## BrCClN2Sr2 in Cm
DFT-PBEsol results
shear modulus (Hill average): 16.56 GPa
Young's modulus (Hill average): 44.08 GPa
Poisson's ratio (Hill average): 0.331

## Al4As4GaP in Imm2, (100)-oriented surface, film 8.0 angstroms in thickness
r2SCAN+D4 results
electron affinity: 4.1 eV

## MgPb6S7 in P-1, neutral Pb-site vacancy (site 2 of 3), relative to the pure elements, supercell of 28 atoms
DFT-r2SCAN results
formation energy: 2.6 eV

## Ba2Ag in P-3m1
SevenNet-l3i5 (machine-learned potential) results
elastic constant C44: 20.88 GPa
Poisson's ratio (Hill average): 0.432
longitudinal speed of sound in a polycrystal: 3.461 km/s
transverse speed of sound in a polycrystal: 1.198 km/s
elastic Debye temperature: 110.3 K

## Ti2WSi2 in P4/mbm, (101) surface, 10.6 Å film
HISS+SOC results
work function: 4.0 eV

## Al2BP3 in Imm2, (100)-oriented surface, film 7.2 angstroms in thickness
SevenNet-0+D3(BJ) (machine-learned potential) results
surface energy: 1.1 J/m2

## Ga3As2Sb in R3, neutral Ga vacancy (site 1 of 4), 24-atom cell, from the pure elements
AM05 results
remark: doubtful: it includes the strain energy of another functional's geometry
formation energy: 2.1 eV

## I2Sr in R-3m, 2D sheet, 2-layer-thick film
rVV10 results
computed band gap: 3.8 eV